Simulation summary

crystal; space group; functional; absorption cross section per unit volume of a small sphere in water from 400 to 700 nm [μm²/μm³]; absorption cross section per unit volume of a small sphere in water from 700 to 1350 nm [μm²/μm³]
Ni5ZnS; P4/mmm; r²SCAN; 18; 3.1
EuRuB; P4/nmm; r2SCAN+rVV10; 16; 12
Pd2ZnAl8; C2/m, no. 12; r²SCAN; 7.5; 3.0
Y2CuGa; P4/mmm, no. 123; r²SCAN; 16; 6.7